Compound	Symmetry	Functional	Shear modulus (Hill average) [GPa]	Young's modulus (Hill average) [GPa]	Elastic constant C11 [GPa]	Elastic constant C12 [GPa]	Elastic constant C13 [GPa]	Elastic constant C33 [GPa]
TlGaTe2	I4/mcm	PBE	11.64	29.53	31.04	15.34	11.31	57.52